Calculated properties

Q: What does DFT-r2SCAN give for Ca<sub>3</sub>NbVO<sub>8</sub> [Cm, no. 8]?
A: The mean distance from V to its 4 nearest neighbours is 1.723 Å and the mean distance from Nb to its 4 nearest neighbours is 1.840 Å.

Task: estimate the PET-OMat-S (machine-learned potential) result for MoCoSi [F-43m, no. 216] (remark: without LO-TO splitting).
Answer: top optical phonon 317 cm⁻¹

Task: estimate the DFT-r2SCAN result for Ga on the Al site (Ga<sub>Al</sub>) in Nb<sub>4</sub>AlC<sub>2</sub> [Cmcm, no. 63] (1 of 4 replaced).
Answer: density of states within about 0.4 eV of the Fermi level 0.402 states/eV per atom

Q: What does WC give for a neutral O vacancy (V<sub>O</sub>) (next to 2 Ge and 1 Si) in ordered Si<sub>0.5</sub>Ge<sub>0.5</sub>O<sub>2</sub> [Cmmm, no. 65] (24 atoms per supercell)?
A: The computed widest gap near the Fermi level is 2.203 eV and the computed gap between filled and empty levels is 2.203 eV.